Computed values

r2SCAN+rVV10 predicts that a slab model of the antipolar orthorhombic Pbca ZrO₂ (001) surface (free-standing, 6 cation layers) (indexed to lattice parameters 10.1, 5.3 and 5.1 Å, clean slab, each 53 Å² surface cell containing 1 O vacancy and 2 Y on second-cation-layer Zr sites) (remark: not checked against measurements) has a doping reaction energy (reactant: bixbyite Y₂O₃, by-product: monoclinic ZrO₂) of -0.165 eV per Y and a doping-induced change in the vacuum level difference (dopant-side surface minus opposite surface) of 1.09 eV.